Computed values

When Lu2Te3 [Fddd] is calculated with r2SCAN, the mean atomic volume is 33.3 Å3/atom.
We ran Boltzmann equation in r²SCAN+rVV10, with As's mass set to 121.8 on GaGe2As [I-42d] (temperature: 300, mass of: As, mass: 121.8) and found that its share of κ_lat due to interband phonon tunnelling at 300 K (r2SCAN, Boltzmann equation, mass substitution on one element) is 0.82 %, its four-phonon scattering fraction for heat-carrying modes at 300 K from the Boltzmann transport equation with r2SCAN and an altered atomic mass for one element is 8.9 %, its phonon MFP at 50% κL accumulation at 300 K from the r2SCAN BTE with the atomic mass of one element modified is 166.7 nm, its a-axis lattice thermal conductivity κ_lat at 300 K with mass substitution on one element (r2SCAN, phonon BTE) is 25.21 W/(m·K), its r2SCAN lattice thermal conductivity κ_lat in the b direction at 300 K from the Boltzmann transport equation with one element's mass altered is 25.21 W/(m·K) and its c-axis lattice thermal conductivity at 300 K from the Boltzmann transport equation in r2SCAN with the atomic mass of one element altered is 23.84 W/(m·K).
When scandium zirconium telluride (ScZr4Te8) [R-3m] is calculated with r2SCAN, the bulk modulus B is 44 GPa.
We ran r²SCAN+rVV10 on a (001) slab of silver telluride (AgTe5) [Cmcm] and found that its electron work function is 5.05 eV.
When Cd2Si2As3P [C2] (temperature: 300, mass of: P, mass: 75.0) is calculated with Boltzmann equation in the hybrid HSE06, with P's mass set to 75, the average lattice thermal conductivity at 300 K from the Boltzmann transport equation (HSE06, mass of one element changed) is 8.77 W/(m·K), the lattice thermal conductivity along the most conductive direction at 300 K from the Boltzmann transport equation (HSE06, atomic mass of one element changed) is 9.43 W/(m·K), the phonon thermal conductivity κph in the lowest-κ direction at 300 K, from the Boltzmann equation with the HSE06 hybrid functional and a modified mass for one element is 7.98 W/(m·K), the lattice thermal conductivity anisotropy ratio κ_max/κ_min at 300 K (BTE, HSE06, one element's mass changed) is 1.18, the average κL without isotope scattering at 300 K (HSE06 BTE, one element's mass modified) is 8.89 W/(m·K) and the mean relative phonon linewidth at 300 K (BTE, HSE06, one element's mass changed) is 0.89 %.
We ran HSE06 on scandium aluminum nitride (ScAl3N4) [Pmn2_1] and found that its E_form is -1.54 eV per atom.
We ran r2SCAN on gallium aluminum oxide (GaAlO3) [R-3] and found that its bulk modulus B is 245 GPa.
When barium tetragermanate-type BaSi4O9 [P321] is calculated with HSE06, the net magnetization is 0.00 Bohr magnetons per atom.
We ran r2SCAN on NaInP2Se6 [Fdd2] and found that its E_form is -0.52 eV per atom.
When BaTiOF4 [Pbcm] is calculated with r2SCAN, the bulk modulus B is 61 GPa.
When Ag3SbS4 [Pmn2_1] is calculated with r2SCAN, the bulk modulus B is 51 GPa.
When the Ta-Mo compound Ta3Mo5 [Immm] is calculated with isotropic Eliashberg theory in r²SCAN, the superconducting critical temperature Tc (isotropic Migdal–Eliashberg, r2SCAN) is 0.0 K.